Simulation summary

At the r2SCAN+rVV10 level, the etch step (*Ge)2(*SiH)GeF + HF(g) + H2O(g) → (*Ge)(*SiH)GeF2 + *GeH + H2O(g) (HF breaking the Ge-Ge back bond, with H2O as the proton's relay) on Si₀.₅Ge₀.₅(100)-(2×1) with one H per dimer atom (1.22 nm² cell) (remark: one random arrangement of the alloy) shows a difference in zero-point energy between the transition state and the adsorbed state (TS minus adsorbed) of -0.14 eV, a zero-point contribution to the energy of the transition state above the separated reactants of 0.04 eV, a zero-point vibrational energy correction to the coadsorption energy of both reactants before reaction of 0.17 eV and a difference in zero-point vibrational energy between the separated products and the separated reactants of 0.00 eV.
At the LC-ωPBE-D3(BJ)/SMD//B3LYP-D4 level, HF-induced splitting of Ge(SiH₃)(OH)₂-SiH₃ (SiGe model cluster) at its Ge–Si bond under aqueous conditions (3 further explicit waters, etchant at 1 mol/L, associative path) (remark: this method missed its lab check) shows a Gibbs energy change ΔG for forming the prereaction complex from the separated reactants at 25 °C of 14.8 kJ/mol, a Gibbs free energy at 25 °C of adduct intermediate Int1 referenced to the infinitely separated reactants of 55.9 kJ/mol, a ΔG(isolated reactants → transition state 2) for cleavage of the Ge–Si bond at 25 °C of 162.8 kJ/mol, a ΔG(IM2) relative to isolated reactants (bond cleaved, new group on central atom, T = 25 °C) of 154.8 kJ/mol and a Gibbs free energy of the product complex relative to the separated reactants at 25 °C of -13.9 kJ/mol.
According to ωB97M-V/C-PCM//B3LYP-D4, the wet-etch step in which HF and H₃O⁺ in water jointly break the Si-O bond of the SiO₂ cluster model Si(OSiH₃)F₂-OSiH₃ (3 further explicit waters, etchant at 1 mol/L, its parts already together, associative path) (remark: this method missed its lab check) has a Gibbs energy change ΔG for forming the prereaction complex from the separated reactants at 25 °C of 44.5 kJ/mol, a relative Gibbs energy of TS1 (Si-F bond forming and H transfer, 25 °C, separated reactants taken as zero) of 70.6 kJ/mol, a Gibbs free energy at 25 °C of adduct intermediate Int1 referenced to the infinitely separated reactants of 57.8 kJ/mol, a free energy of the hydrogen-transfer transition state TS2 with respect to the isolated reactants at 25 °C of 56.7 kJ/mol, a Gibbs free energy of the second intermediate (adduct) relative to the separated reactants at 25 °C of 50.0 kJ/mol and a ΔG‡ for Si-O bond cleavage via TS3 measured from the separated reactants at 25 °C of 50.3 kJ/mol.
According to DD-r2SCAN, a pair made of C at an interstitial site and substitutional In (Cᵢ–In_Si) in diamond cubic Si (in its lowest form at each charge) has a charge-state transition level (0/-) referenced to the VBM of 0.63 eV, a pressure coefficient of the energy separation from the VBM up to the (0/-1) level of -7 meV/GPa and a pressure coefficient of the depth of the (0/-1) charge transition level below the conduction band edge of -10 meV/GPa.
According to DD-r2SCAN, substitutional Au on the Ga site (Au_Ga) in beta-Ga₂O₃ (in its lowest form at each charge) (remark: not checked against measurements) has an algebraically smallest eigenvalue of Pij, the elastic dipole tensor, in the +2 charge state with EF at the valence-band edge (positive if the crystal expands) of 2.7 eV, an intermediate principal value of the elastic dipole tensor (positive = expansive) for charge state +2, Fermi level at the VBM of 6.2 eV and an elastic dipole tensor, max. principal value (q = +2, EF at VBM, > 0 for expansion) of 7.3 eV.
At the RPBE//rev-vdW-DF2 level, the reaction Ru(dmbd)* + O* → Ru(CH3C(CH)C(CH2)CH3)* + OH* on Ru(10-11) (dmbd: 2,3-dimethylbutadiene) shows an activation energy relative to the separately adsorbed reactants of 1.26 eV.
According to optB88-vdW//rev-vdW-DF2, adsorbed CH₃I on the Ni-terminated (100) surface of δ-Ni₂Si (axis convention b < a < c) (remark: the same calculation in rev-vdW-DF2 missed its lab check on binding energies) has a ΔG of adsorption at 200 °C and a pressure of 10 Pa, harmonic adsorbate model of 0.05 eV, a ΔG of adsorption at 300 °C and a pressure of 10 Pa, harmonic adsorbate model of 0.28 eV and a ΔG of adsorption at 400 °C and a pressure of 10 Pa, harmonic adsorbate model of 0.51 eV.
At the r2SCAN level, the 9 O atoms (those within 4 Å of the defect) at an O vacancy (charge +2; the missing O was bonded to 2 In and 1 Zn; nearest metals In at 2.2 Å, Zn at 2.3 Å, In at 2.4 Å, Ga at 3.2 Å and In at 3.5 Å) in low-density non-crystalline InGaZnO₄ (mass density 4.75 g/cm³) (remark: not checked against measurements; a learned potential made the glass; includes a lasting rearrangement of the glass; without the cell's charged background, about 0.2 eV higher per unit of positive charge) shows an initial-state contribution to the mean oxygen 1s binding-energy shift from the same atoms in the absence of the defect of 0.32 eV.
At the PBEsol on HSE06 geometries level, the model's 3 O atoms bonded to two In and two Zn in the amorphous InGaZnO4 in a stack of amorphous HfO2 on amorphous InGaZnO4 (remark: atoms' shifts narrowly missed their lab check; one small model of the interface) shows an average initial-state O 1s core-level shift relative to the mean binding energy inside the amorphous InGaZnO₄ of -0.12 eV, a minimum initial-state O 1s core-level shift relative to the mean line inside the amorphous InGaZnO₄ of -0.26 eV and a highest initial-state O 1s binding energy shift with respect to the average inside the a-InGaZnO₄ of -0.02 eV.
At the r2SCAN+rVV10 level, antipolar orthorhombic (Pbca) HfO2 with Zr on 75% of the cation sites, with the dopants filling adjacent cation planes in turn, normal to the polar phase's c axis (stress-free, Zr24Hf8O64 cell) shows a volume per cation site of 33.45 Å³.
According to scalar-relativistic r2SCAN, the Cr + Ta system (two neutral atoms in free space) (lowest electronic state found, spin-unrestricted) has a ⟨S²⟩ at 0.3 Å of 3.76, a ⟨S²⟩ at 0.35 Å of 3.76, a ⟨S²⟩ at 0.4 Å of 3.76, a ⟨S²⟩ at 0.45 Å of 0.76, a ⟨S²⟩ at 0.5 Å of 0.75 and a ⟨S²⟩ at 0.6 Å of 0.75.
At the r2SCAN level, a Zn atom (neighbours O at 1.95, 1.98 and 2.12 Å; H at 1.63 Å; nearest metal In at 2.95 Å; 1.63 Å from the defect) at an O vacancy holding one H (charge +1; as H on metal; the missing O was bonded to 1 In and 3 Zn; nearest metals Zn at 1.9 Å, Zn at 2.0 Å, Zn at 2.1 Å, Zn at 2.7 Å and In at 3.0 Å) in amorphous indium zinc oxide with an atomic In:Zn ratio of 1:1 (remark: such values missed their lab check; a learned potential made the glass; includes a lasting rearrangement of the glass) shows a C_Q(⁶⁷Zn) of 25.5 MHz and an electric field gradient asymmetry parameter of 0.72.
According to HSE06 on r2SCAN+rVV10 geometries, layered hexagonal (held flat) GaN (clamped to the wurtzite phase's (0001) plane at -3% biaxial strain) (remark: this method missed its lab check) has a calculated band gap Eg of 2.9 eV.
According to r2SCAN, an O atom (bonded to 2 Ga and 1 Zn; 2.78 Å from the defect) at interstitial H (charge -1; as H on metal; nearest metals Ga at 1.5 Å, Ga at 2.0 Å, Ga at 3.2 Å, Zn at 3.3 Å and Ga at 3.6 Å) in amorphous gallium zinc oxide with an atomic Ga:Zn ratio of 5:1 (remark: such values missed their lab check; a learned potential made the glass; usually not the lowest form at this charge; includes a lasting rearrangement of the glass) has an oxygen-17 quadrupolar coupling C_Q of 4.89 MHz and an electric field gradient asymmetry parameter of 0.26.
According to PBE0-D3(BJ)//ωB97X-D3(BJ), the gas-phase dissociative electron attachment e⁻ + ScCp3 → ScCp2⁻ + Cp (remark: not checked against measurements; a ground state's spin is unsure) has a thermochemical threshold at 0 K of 2.82 eV.
According to r2SCAN+rVV10//rev-vdW-DF2, the reaction 4 Zn(C2H5)2(g) + 2 MoOCl3(g) → Mo(s) + MoO2Cl2(g) + 4 Zn(C2H5)Cl(g) + 4 C2H4(g) + 2 H2(g) (remark: this method missed its lab check, putting depositions too far uphill) has a ΔEel for the reaction of 0.35 eV, a Gibbs reaction energy at 200 °C, all gases at 1 bar each of -3.13 eV, a Gibbs reaction energy at 300 °C, all gases at 1 bar each of -3.74 eV and a Gibbs reaction energy at 400 °C, all gases at 1 bar each of -4.34 eV.
At the ωB97M-V/SMD//B3LYP-D4 with 12 explicit outer waters and a learned potential's vibrations level, the aqueous conversion of [Ti(C5H7O2)(OH)(H2O)3]²⁺ (octahedral, singlet, ligand bound by 2 carbonyl O) to [Ti(C5H7O2)(OH)(H2O)4]²⁺ (pentagonal bipyramidal, singlet, ligand bound by 2 carbonyl O) (balanced by liquid water; ligand, in any protonation state: acetylacetonate) (remark: not checked against measurements; unsure by about 10 kJ/mol) shows a standard Gibbs energy change at 25 °C of 30.0 kJ/mol.
At the r2SCAN+rVV10 level, the reaction Si-C + NH3 → Si-NH2 + H-C of one molecule with one Si-C bond in hydrogen-free silicon oxycarbide glass with 9 atomic percent carbon (simulated as Si₄₂C₁₀O₆₄) (at one 1.89 Å bond picked as typical, with the attacked Si bonded to 2 O and 2 C, and the leaving C to 4 Si at angles of 84°, 103° and 112° to the bond) (remark: barely checked against measurements; the glass is a bond-switching model; probably about 0.2 eV too low, to judge by coupled cluster on molecules) shows an E(TS) − E(free molecule) − E(empty glass) of 3.49 eV.
According to ωB97M-V/SMD//B3LYP-D4 with no outer waters, [As(HPO₄)(OH)₂]⁻ dissolved in water (trigonal pyramidal, singlet, ligand bound by 1 phosphoryl O, protonated at phosphoryl O; ligand, in any protonation state: phosphate) has a Wiberg bond order from As to the ligand's phosphoryl O of 0.71, an As–OH Wiberg bond index (min) of 0.76 and a WBI_max(As–OH) of 0.86.
At the ωB97M-V//ωB97X-D3(BJ) level, the gas-phase dissociation Ni(EtCp)H⁻ → NiH⁻ + EtCp (remark: not checked against measurements; the double hybrid and the other functionals disagree; a ground state's spin is unsure) shows a fragmentation energy at 0 K of 3.57 eV.
According to r2SCAN, substitutional Y on the Hf site (Y_Hf) in ZrHfO₄ in No. 7 (net spin 1 μB at charge 0 and 0 μB at charge -1) (remark: the same atoms are lower as another defect; from an extrapolated curve; such barriers missed their lab check, and real ones can be far lower) has a height of the crossing point above the initial-state minimum in the configuration coordinate diagram, electron capture at q = 0 of 1.90 eV.
According to harmonic transition-state theory on r2SCAN+rVV10//rev-vdW-DF2, the reaction Hf(NH2)Cl4* → Hf(NH)Cl4* + H* on Hf/N-terminated HfN(100) (remark: the same calculation in rev-vdW-DF2 missed its lab check on barriers; the program warned about an electronic state) has a log10(kf/s⁻¹) at 200 °C of -0.6, a log10(kf/s⁻¹) at 300 °C of 1.7, a log10(kf/s⁻¹) at 400 °C of 3.4 and a log10 of the reverse reaction rate per site in s⁻¹ at unit coverages and 300 °C of -3.8.
According to r2SCAN, substitutional Sb on the Si site (Sb_Si) in alpha-Si₃N₄ (on the 6c site with 4 N neighbours at a mean 1.74 Å) has a number of unpaired electrons in the +1 charge state of 0.0, a number of unpaired electrons in the -1 charge state of 0.0, a number of unpaired electrons in the -2 charge state of 1, a number of unpaired electrons in the -3 charge state of 0.0 and a μ_Sb in the PAW sphere at defect charge state q = -2 of 0.24 μ_B.
According to transition-state theory on HSE06-D3(BJ)//r2SCAN+rVV10, the reaction O-H* + Ru(EtCp)(NC4H4) → O-Ru(EtCp)* + pyrrole (Ru(EtCp)(NC4H4) = (ethylcyclopentadienyl)(pyrrolyl)ruthenium) at a full inhibitor layer of acetic acid (bound by AcOH + OH* → C2H3O2* + H2O; 0.7 per nm²) on methylated a-SiO₂ (SiOCH model) with 2.8 Si-CH₃ and 1.4 OH per nm² (1.45 nm² cell, gas at 10 Pa) (remark: not checked against measurements; no saddle was found; one patch of a glass that a learned potential made; the products lie above the transition state; the slab may have a lower form; with estimated vibrations) has a log10 of the reactive sticking coefficient at 250 °C of -14.3.